Simulation summary

Compound	Space group	Method	States at the Fermi level [per eV per atom]
YPt7P2	I4/mmm	r²SCAN	0.35
Hf5CrRu4	Pmma	r²SCAN	0.27
orthorhombic Ca3Pd5Ga6	Pmmn, No. 59	r²SCAN	0.47
monoclinic TiW	P21/m, No. 11	r²SCAN	1.30
Sr2YPt4Zn3	P-4m2	r²SCAN	0.48
tetragonal Pd15Sn4Sb	P4/mmm, No. 123	r²SCAN	0.17
monoclinic Tl2Cr3Te6	C2/m, No. 12	r²SCAN+rVV10	0.28
cubic Na2CdPb	F-43m, No. 216	r²SCAN	0.099
HfZrCr4	F222	r²SCAN	0.47
orthorhombic Co2Ni3Pt3	Immm, No. 71	r²SCAN	0.86
orthorhombic SrMn2B6	Immm, No. 71	r²SCAN	0.19
ScRh3Ga2	P-3m1	r²SCAN	0.24
Mg5Au6	Immm	r²SCAN	0.27
Sc3MoAl8	R3m	r²SCAN	0.44
orthorhombic Ba3Ag11	Immm, No. 71	r²SCAN	0.31
Nb3Mo5	Imm2	r²SCAN	0.49
tetragonal Pt5InTe	P4/mmm, No. 123	r²SCAN	0.44
tetragonal Rh4Zn2GaSi	P4/mmm, No. 123	r²SCAN	0.17
AuCu3-type YbSn3	-	r²SCAN	0.30
HfCu2Zn3	P6/mmm	r²SCAN	0.30
triclinic Pd4Pt2Ga	P1, No. 1	r²SCAN	0.99
orthorhombic ScCu2Zn5	Immm, No. 71	r²SCAN	0.35
tetragonal Rh2ZnGa	P4/mmm, No. 123	r²SCAN	0.27
MgHfNiRh	F-43m	r²SCAN	0.61
Y3CTe2	C2/c	r²SCAN+rVV10	0.38
YRu4P12	Im-3	r²SCAN	0.24
orthorhombic WMo2Ru5	Fmm2, No. 42	r²SCAN	0.71
tetragonal Ca2IrInN	P4/mmm, No. 123	r²SCAN	0.52
Nb2V4Ga3N3	C2/c	r²SCAN	0.43
Mg4Pt2GaSi	P-6m2	r²SCAN	0.15
orthorhombic Sr5Ca	Pmmn, No. 59	r²SCAN	0.87
Mo2Rh3Ir3	Amm2	r²SCAN	0.67